{"compound": "diamond cubic Si", "space_group": "Fd-3m", "system": "substitutional gold, charge +1, spin 1, about Cs symmetry, nucleus: Si with 4 Si at 2.35 to 2.36 Å, 5.95 Å from the atom with the most spin, mean of 2 alike", "method": "PBEsol on HSE06 geometries", "remark": "the ground state is unsure", "net spin on the atom (in its Voronoi cell) [electrons]": 0.028}